Simulation summary

1. Y₂ZnTe (Cmcm, no. 63): optB86b-vdW theoretical band gap 0.00 eV
2. Al₁₇O₂₁N₃ (P1, no. 1): GW (G0W0@r2SCAN) theoretical band gap 7.32 eV
3. ZnSnNb₂O₈ (C2/c, no. 15): DD-RSH-CAM with spin-orbit coupling theoretical band gap 5.69 eV
4. PrRh2H7 (Cmmm): DFT (r2SCAN) (remark: 4f levels left out) theoretical band gap 0.00 eV
5. Mg₂ZnN₂ (I4/mmm, no. 139): hybrid DFT (HSE06) theoretical band gap 1.36 eV
6. Na₃VO₄ (Pmn2₁, no. 31): r2SCAN+rVV10 theoretical band gap 4.47 eV
7. CaAl₂O₄ (P2₁/m, no. 11): hybrid DFT (HSE06) theoretical band gap 6.95 eV
8. ordered Ga₀.₅Al₀.₅N (P3m1, no. 156): DD-r2SCANH with spin-orbit coupling theoretical band gap 4.93 eV
9. GaGeO₃ (P3̄1m, no. 162): hybrid DFT (HSE06) theoretical band gap 3.87 eV
10. TlNbS₂ (P6̄m2, no. 187): DFT (r2SCAN) theoretical band gap 0.00 eV
11. 2H-BaNiO3 (P63/mmc): DD-r2SCANH with spin-orbit coupling theoretical band gap 3.61 eV
12. AgHg₂BSe₄ (I4̄, no. 82): hybrid DFT (HSE06) theoretical band gap 0.66 eV
13. AuI (P4₂/ncm, no. 138): hybrid DFT (HSE06) theoretical band gap 2.20 eV
14. scheelite-type HfSiO₄ (I4₁/a, no. 88): DD-r2SCANH with spin-orbit coupling theoretical band gap 7.87 eV; vs observed: HfSiO4 (amorphous): band gap 6.0 eV
15. BiScO₄ (P2₁2₁2, no. 18): hybrid DFT (HSE06) theoretical band gap 2.32 eV
16. TiGaSi (Cmcm, no. 63): DFT (r2SCAN) theoretical band gap 0.00 eV